Simulation summary

1. SiClI2_ad → SiI2_ad + Cl_ad on IrSi (011) (Si-terminated, axes b < a < c): rev-vdW-DF2 (remark: the saddle has no imaginary mode on a rigid slab) length of the breaking Cl-Si bond in the transition state 2.36 Å, net atomic Bader charges summed over the adsorbate in the transition state 0.10 e, ΔZPE‡ (forward) -0.02 eV
2. amorphous SiO2 containing one OH for every six silicon atoms (simulated as Si36O75H6), one NH3 molecule, at the transition state in the bottleneck of one simulation cell, within a ring of 11 Si and 11 O, centered 2.04 Å from the nearest atom of the unperturbed glass, shortest contact H···O 2.18 Å: r2SCAN+rVV10 (remark: the glass is a bond-switching model; one of the path's saddles is unconfirmed, so the barrier may be too low; a lower path may be missing) Bader charge q_mol of the molecule 0.01 e, longest intramolecular bond length 1.022 Å, largest shift in position of a host atom 2.38 Å, strain energy E_strain of the host glass 0.47 eV, residual strain energy after gas removal 0.05 eV